Calculated properties

formula, symmetry, system, theory, remark, result
OH-terminated amorphous InGaZnO4 (6.9 OH nm⁻²), -, "C atom (in C8H23N2Si; bonded to 2 H, N and C; one of 4 alike) of reacted SiH2(NEt2)2 (turned into C8H23N2Si (with H from the slab, on Ga and O)), at a coverage of 0.43/nm²", HSE06 ΔSCF on r2SCAN+rVV10 geometries, "not checked against measurements; one small patch, and a learned potential made the glass; the surface is metastable, as it has a lower form; other products may be lower", "shift in C 1s binding energy relative to C bonded to 2 H, N and C in gas-phase SiH2(NEt2)2 (BDEAS) -0.37 eV"
O_i near the interfaces of the HfO2/SiO2/Si(110) stack, -, "1.6 Å into the amorphous HfO2 from interface 3, the second interface of SiO2 with HfO2, bonded to 2 Hf + 1 O at charge 0, bonded to 3 Hf at charge -2, Fermi level at the VBM of Si, against O2 molecules", r²SCAN, one site in one model; the defect moves or rebonds away from this site; not checked against measurements, E_f (q = -2) -0.70 eV
Al(CH3)2Cl adsorbed on Al-terminated Al3Ti(110) precovered with 15.0 F per nm², -, simulation cell of 1.4 nm² in the surface plane, r2SCAN+rVV10//rev-vdW-DF2, "the same calculation in rev-vdW-DF2 missed its lab check on clean surfaces; the surface itself rearranges; the layer rearranges into a higher form than its reference, and a lower one may exist; an adsorbate has partly split; an adsorbed state may be short-lived; the layer has a lower arrangement that the search missed; may include a further rebuilding of the surface; it binds differently on the clean surface", change in adsorption energy relative to the clean surface (positive = weaker binding) -0.06 eV
Al(iPr-amd)Cl adsorbed on Al/Cu-terminated θ-CuAl2(101), -, "iPr-amd: N,N'-diisopropylacetamidinate", rev-vdW-DF2, this method missed its lab check, "energy of formation from Al(s), CH4(g), NH3(g), HCl(g) and H2(g) 3.18 eV"
gaseous Ta(NtBu)(NEt2)2, -, name: (tert-butylimido)bis(diethylamido)tantalum, G0W0@ωB97X-D3(BJ)//ωB97X-D3(BJ), not checked against measurements, "ionisation energy of occupied level 7, counted from the highest, degenerate levels grouped 11.6 eV; ionisation energy of occupied level 8, counted from the highest, degenerate levels grouped 11.7 eV; ionisation energy of occupied level 9, counted from the highest, degenerate levels grouped 12.2 eV; ionisation energy of occupied level 10, counted from the highest, degenerate levels grouped 12.6 eV; ionisation energy of occupied level 11, counted from the highest, degenerate levels grouped 12.9 eV; ionisation energy of occupied level 12, counted from the highest, degenerate levels grouped 13.2 eV"
reaction Rh(CH2CHCHCH2)(Cp)* → Rh(CH2CHCCH2)(Cp)* + H* on Rh(211) precovered with 7.3 CO per nm², -, simulation cell of 1.78 nm² in the surface plane, harmonic transition-state theory on optB88-vdW//rev-vdW-DF2, "the same calculation in rev-vdW-DF2 missed its lab check on clean surfaces' barriers; may be too fast, as any rise to the separated fragments isn't counted", "log₁₀ of the forward rate constant kf (s⁻¹) at 200 °C 4.6; log₁₀ of the forward rate constant kf (s⁻¹) at 300 °C 6.1; log₁₀ of the forward rate constant kf (s⁻¹) at 400 °C 7.1; log10 of the probability of reaction per impinging gas molecule at 300 °C, provided the layer does not block it 0.0"
a-InGaZnO (In:Ga:Zn = 2:3:1), -, "O atom (bonded to 1 In and 2 Ga; 2.94 Å from the defect) at an O vacancy holding two H (charge +2; as one H on metal and a hydroxyl; the missing O was bonded to 1 In and 2 Ga; nearest metals Ga at 1.9 Å, In at 2.1 Å, Ga at 2.5 Å, In at 3.1 Å and Ga at 3.5 Å)", r²SCAN, such values missed their lab check; a learned potential made the glass, oxygen-17 quadrupolar coupling C_Q 6.00 MHz; quadrupolar asymmetry 0.13
titanium monocarbide, Fm-3m, "O_i diffusion, in its equilibrium configuration O kicks out a host C atom and occupies its site", RPBE + harmonic transition-state theory on rescaled r2SCAN geometries and vibrations, "not checked against measurements; a lower path may have been missed; most of the impurity would be trapped at vacancies, so a measured diffusivity would be lower", log₁₀ D (D in m²/s) at 100 °C -63.9; log₁₀ D (D in m²/s) at 400 °C -38.9; log₁₀ D (D in m²/s) at 800 °C -27.3; activation energy for diffusion from the Arrhenius slope at 400 °C 4.16 eV; log₁₀ of the diffusivity prefactor in m²/s at 400 °C -7.7
cubic yttrium(III) oxide, Ia-3, "Ca-Al pair (Ca_Y–Al_Y), charge 0, spin 1/2, on the Y site with 6 O at a mean 2.28 Å and the Y site with 6 O at a mean 2.28 Å, about C1 symmetry, nucleus: O with 2 Y at 2.22 to 2.28 Å and 1 Ca at 2.37 Å, with the most spin", HSE06, "a lower, rearranged state exists", l = 1 component of the spin population in the atom's PAW sphere 0.661 electrons
subsurface interstitial N under the Ru(10-11) surface, -, "1.5 N atoms/nm², most stable site 2.15 to 4.3 Å deep", RPBE on rescaled rev-vdW-DF2 geometries, the same calculation in rev-vdW-DF2 missed its lab check on pure metals, E_abs(N) vs. NH3(g) − 3/2 H2(g) (exothermic if < 0) 2.87 eV; energy relative to adsorbed N 2.75 eV
tantalum disilicide, P6_222, "vanadium diffusion by exchange with a vacancy, Ta-site substitutional–vacancy pair, vacancy also on the Ta site", optB86b-vdW on r2SCAN geometries, not checked against measurements, solute–vacancy binding energy (positive = attractive) 0.07 eV
"fluorinated monoclinic HfO2(001), with 7.6 bridging F per nm²", -, "O atom (bonded to C, and to Hf of the surface) of intact adsorbed CO2, coverage 0.95 per nm²", PBEsol ΔSCF on r2SCAN+rVV10 geometries, "its lab check passed, but had no case like this; one of several forms of this termination; the surface is metastable, as it has a lower form", "O 1s binding energy (referenced to the vacuum level of the adsorbate-free surface, calibrated to one measured line) 540.98 eV; O 1s CLS relative to the substrate component 4.46 eV"
titanium monosilicide, Pnma, "In diffusion by exchange with a vacancy, on the Si site, paired with a V_Si, axes b < c < a", PBEsol on r2SCAN geometries, not checked against measurements; activation energies built on it missed their lab check, "Em along [100] 3.25 eV; upper limit on the migration energy for diffusion in all three dimensions 3.54 eV; E_saddle,max (solute hops) − E_min (solute–vacancy pair) 2.69 eV"
gas-phase protolysis TaH3Cp2 + HCl → TaH2Cp2Cl + H2, -, -, transition-state theory with Eckart tunneling on PW6B95-D3(BJ)//ωB97X-D3(BJ), the same calculation in ωB97M-V missed its lab check on rates, base-10 logarithm of the limiting high-pressure rate constant k∞ in cm³ molecule⁻¹ s⁻¹ at 100 °C -21.2; base-10 logarithm of the limiting high-pressure rate constant k∞ in cm³ molecule⁻¹ s⁻¹ at 200 °C -19.3; base-10 logarithm of the limiting high-pressure rate constant k∞ in cm³ molecule⁻¹ s⁻¹ at 300 °C -18.1; base-10 logarithm of the limiting high-pressure rate constant k∞ in cm³ molecule⁻¹ s⁻¹ at 400 °C -17.2
gallium(III) nitride, -, "Cu-for-Ga substitution, neutral defect with 2 unpaired electrons, concentration 1 × 10²⁰ cm⁻³, directionally averaged", r2SCAN + T-matrix and Boltzmann transport, "this method missed its lab check; leaves out scattering by the defect's spin or reorientation; rough, as its electronic state depends on the k-points", drop in κ_lat at room temperature 51 %; excess thermal resistivity at room temperature 4.4 m K/kW
silicon, -, "S-Al pair (S_Si–Al_Si), overall spin moment 0 μB when the defect charge is +1, 1 μB when it is 0", r²SCAN, "such barriers missed their lab check, and real ones can be far lower", "classical barrier to hole trapping by the defect in charge state 0, from configuration-coordinate curves 0.40 eV"
first transition state in the aqueous cleavage of the Si-Si bond of SiF3-Si(SiH3)(GeH3)2 (a cluster model of SiGe) by HF2⁻, -, "3 further explicit waters, etchant at 1 mol/L, associative path; at this point: Si-F forms", B3LYP-D4/C-PCM, -, "silicon–silicon separation along the bond to the leaving group 2.319 Å; magnitude of the imaginary frequency ν‡ 124 1/cm; r(Si–F, forming) 2.328 Å; attack angle relative to the bond to the leaving group 77 degrees"
a-InZnO (In:Zn = 2:1), -, "10 O atoms (those within 4 Å of the defect) at an O vacancy (charge +2; the missing O was bonded to 3 In; nearest metals In at 2.0 Å, In at 2.0 Å, In at 2.2 Å, In at 3.4 Å and In at 3.4 Å)", r²SCAN, "not checked against measurements; a learned potential made the glass; without the cell's charged background, about 0.2 eV higher per unit of positive charge", average defect-induced change in the initial-state O 1s binding energy of the same atoms 0.01 eV
N replacing O near the interface of an amorphous Al2O3 layer on amorphous InGa3Zn2O8, -, "at a depth of 2.5 Å in amorphous InGa3Zn2O8 from interface 1, with 2 Ga and 2 Zn nearest neighbors", HSE06, one site in one model; this method missed its lab check, "isotropic 14N hyperfine splitting constant of the atom bearing the most spin density, in the +3 charge state 24.5 MHz"
a-GaZnO (Ga:Zn = 5:1), -, "O atom (neighbours Ga at 1.86 Å (which has 4 O), Ga at 1.99 Å (3 O), Ga at 2.15 Å (5 O), Ga at 2.20 Å (5 O); 3.99 Å from the defect) at an O vacancy holding one H (charge 0; as H on metal; the missing O was bonded to 2 Ga and 1 Zn; nearest metals Ga at 1.6 Å, Zn at 2.1 Å, Ga at 2.8 Å, Ga at 3.1 Å and Ga at 3.2 Å)", LAK on r2SCAN geometries, a learned potential made the glass; this form is never the stable one in HSE06, s-channel spin population in the atom's projector augmented-wave sphere 0.009 electrons; p contribution to the atom's net spin in its projector augmented-wave (PAW) sphere 0.051 electrons
cubic diamond (carbon), -, "Ge-Be pair (Ge_C–Be_C), charge -1, spin 1/2, about C3v symmetry, nucleus: C with 4 C at 1.53 to 1.56 Å, 3.77 Å from the atom with the most spin, mean of 3 alike", HSE06, -, principal ¹³C hyperfine coupling constant of smallest magnitude 16.2 MHz; ¹³C hyperfine tensor eigenvalue with the second-largest absolute value 16.4 MHz; principal ¹³C hyperfine coupling constant of largest magnitude 25.1 MHz; core-polarization contribution to the ¹³C isotropic hyperfine coupling constant -1.87 MHz
gaseous AlH(OMe)2, -, name: hydridodimethoxoaluminium, binary-encounter-Bethe (BEB) theory on Hartree-Fock orbitals with an ωB97M-V threshold, this method missed its lab check, total electron-impact ionization cross section at the peak 11.4 Å²
"Ge(110), with one H on each top Ge atom, after adsorbing 0.7 HF per nm²", -, 1.36 nm² cell, r2SCAN+rVV10, "a rebuilt layer, which a real surface needn't reach", "q_H from Bader charge analysis, averaged over added H with 1 Ge in the first coordination shell -0.35 e; mean bonded H-Ge interatomic distance, added H attached to 1 Ge 1.547 Å"
RuSi, Pm-3m, "Ti migration by the vacancy mechanism, on Si's site, paired with a vacancy of Si", r²SCAN, not checked against measurements, solute–vacancy binding energy (positive = attractive) 0.05 eV
cadmium telluride, F-43m, "Na on Cd's site at the Te core of the Frank partial of interstitial type, (111) stacking fault bounded by a 1/3⟨111⟩ partial running along ⟨110⟩, minimum-energy core found, linear defect density 1 per 18.5 Å", r²SCAN, "not checked against measurements; includes the potential of a charged line, which depends on the cell", core-site defect level (+1/-1) above bulk Ev 0.41 eV
low-cristobalite SiO2(101) (single-silanol coverage: 4.9 nm⁻²), -, "band of the O-H stretch of hydrogen-bonded OH bonded to Si (one mode per cell) at the reacting site after the step O-H* + Hf(MeCp)2Me(OMe) → O-Hf(MeCp)2Me* + MeOH, lateral cell size 1.6 nm²", rev-vdW-DF2, such values missed their lab check in r2SCAN+rVV10; the product may have lower forms, harmonic frequency 3469 1/cm
"elementary step SiH2Cl2* → SiH2Cl* + Cl* on the F-precovered (5.1 per nm²) Si-terminated IrSi(011) surface, axes b < a < c", -, simulation cell of 1.57 nm² in the surface plane, harmonic transition-state theory on RPBE//rev-vdW-DF2, "any barrier to entering the layer is left out; only an estimate, as no saddle converged", "log10 of the probability of reaction per impinging gas molecule at 300 °C, provided the layer does not block it -15.5"
Ni(tmeda)Cl2 + F → Ni(CH3N(CH3)CH2CHN(CH3)CH3)Cl2 + HF (gas-phase abstraction), -, tmeda: tetramethylethylenediamine, ωB97X-D3(BJ), -, internuclear separation of the reacting C–H bond in the first reactant 1.11 Å; MBO(C–H) for the reacting bond in the first reactant 0.93; Hirshfeld atomic charge on nickel in reactant 1 0.28 e; Hirshfeld charge of the reaction-site C atom in the first reactant -0.02 e
(110) surface of MgF2, -, "ligand transfer F* + AlCl2(CH3) → Cl* + AlFCl(CH3), which hands Cl to a top Mg atom (originally bonded to 5 F), lateral cell area of 1.58 nm²", HSE06-D3(BJ)//r2SCAN+rVV10, not checked against measurements, "energy of the most stable bound state found, relative to the separated reactants -2.44 eV"
Ge on Ga's site with added H near the interface of SiO2 on the polar faces of GaN, -, "distance from interface 1 3.2 Å, within GaN, (0001) Ga-face in contact with SiO2", HISS, one site in one model; not checked against measurements, passivation energy ΔE_pass w.r.t. molecular H2 at EF − E_VBM = Eg/2 in GaN (< 0 if exothermic) 0.74 eV
amorphous Ga-Zn oxide (Ga:Zn = 1:1), -, "O atom (bonded to 3 Ga and 1 Zn; 2.91 Å from the defect) at an O vacancy (charge 0; the missing O was bonded to 1 Ga and 3 Zn; nearest metals Zn at 1.6 Å, Zn at 1.6 Å, Zn at 1.9 Å, Ga at 2.2 Å and Ga at 3.2 Å)", r²SCAN, such values missed their lab check; a learned potential made the glass, oxygen-17 quadrupolar coupling C_Q 2.96 MHz; quadrupolar asymmetry 0.88
amorphous form of Ga2O3, -, O vacancy (charge +1), LAK on r2SCAN geometries, not checked against measurements; a learned potential made the glass; such forms are almost never the stable ones; some sites may ionize in a larger cell; some sites aren't minima in HSE06, "standard deviation σ of the entire electron paramagnetic resonance spectrum due to indium, gallium and hydrogen hyperfine splittings, mean of 36 sites 111.6 mT; minimum standard deviation of the full EPR spectrum due to In, Ga and H hyperfine coupling among 36 sites 49.2 mT; total In, Ga and H hyperfine broadening of the ESR signal (1σ), highest of 36 sites 218.8 mT; 1σ spread over 36 sites in the rms width of the full EPR spectrum due to In, Ga and H hyperfine splittings 41.1 mT"